[DFT (r2SCAN)] SnGe2O6 [P4_2/mnm]: r2SCAN high-frequency relative permittivity = 4.09
[DFT (r2SCAN)] ZnGa2GeN4 [P-42m]: r2SCAN high-frequency relative permittivity = 5.62
[DFT (r2SCAN)] BeSiSe3 [Cc]: r2SCAN high-frequency relative permittivity = 6.56
[DFT (r2SCAN)] Na4Zn3V3O12Cl [P-43n]: r2SCAN high-frequency relative permittivity = 2.82
[DFT (r2SCAN)] Li2Cd3Te4 [P-43m]: r2SCAN high-frequency relative permittivity = 6.47
[DFT (r2SCAN)] LiGaAlAsTe2 [Cmc2_1]: r2SCAN high-frequency relative permittivity = 7.20
[DFT (r2SCAN)] ordered NaBa0.75Sr0.25TiTaO6 [Cm]: r2SCAN high-frequency relative permittivity = 5.17
[DFT (r2SCAN)] Pb2GeS4 [P21]: r2SCAN high-frequency relative permittivity = 7.77
[DFT (r2SCAN)] KAuH3 [P4/mbm]: r2SCAN high-frequency relative permittivity = 6.61
[DFT (r2SCAN)] PtS2 [R-3m]: r2SCAN high-frequency relative permittivity = 11.13
[DFT (r2SCAN)] HgBe4I10 [P1]: r2SCAN high-frequency relative permittivity = 2.83
[DFT (r2SCAN)] NaGe2Br5 [C2]: r2SCAN high-frequency relative permittivity = 5.00
[DFT (r2SCAN)] Rb2CuTaTe4 [Fddd]: r2SCAN high-frequency relative permittivity = 5.92
[DFT (r2SCAN)] CaMg2P2 [P-3m1]: r2SCAN high-frequency relative permittivity = 7.00
[DFT (r2SCAN)] MgSb2(BF4)2F6 [R3]: r2SCAN high-frequency relative permittivity = 2.28
[DFT (r2SCAN)] MgP2 [Pna21]: r2SCAN high-frequency relative permittivity = 6.81